According to transition-state theory on rev-vdW-DF2, a single Ge adatom on Si(100)-(2×1), with one H on each dimer atom (remark: the same calculation in r2SCAN+rVV10 missed its lab check on barriers; the prefactor is assumed, and may be tenfold off) has a Γ$_{hop}$ per path in the second easiest direction at 25 °C of 8.3e-09 s⁻¹, a Γ$_{hop}$ per path in the second easiest direction at 100 °C of 0.00016 s⁻¹, a Γ$_{hop}$ per path in the second easiest direction at 250 °C of 14 s⁻¹ and a Γ$_{hop}$ per path in the second easiest direction at 400 °C of 8000 s⁻¹.

At the transition-state theory on r²SCAN+rVV10 level, Ag/Cu(110) (single adatom, 1.5% biaxial tensile strain) (remark: not checked against measurements) shows a Γ$_{hop}$ per path in the second easiest direction at 25 °C of 3.8e-06 s⁻¹, a Γ$_{hop}$ per path in the second easiest direction at 100 °C of 0.015 s⁻¹, a Γ$_{hop}$ per path in the second easiest direction at 250 °C of 170 s⁻¹ and a Γ$_{hop}$ per path in the second easiest direction at 400 °C of 32000 s⁻¹.

According to transition-state theory on PBEsol with r²SCAN+rVV10's prefactor, a single S adatom on uncoated InP(110) (remark: the same calculation in r2SCAN+rVV10 missed its lab check on barriers; probably depends on the cell's size) has a Γ$_{hop}$ per path in the second easiest direction at 25 °C of 0.13 s⁻¹, a Γ$_{hop}$ per path in the second easiest direction at 100 °C of 68 s⁻¹, a Γ$_{hop}$ per path in the second easiest direction at 250 °C of 84000 s⁻¹ and a Γ$_{hop}$ per path in the second easiest direction at 400 °C of 4.4e+06 s⁻¹.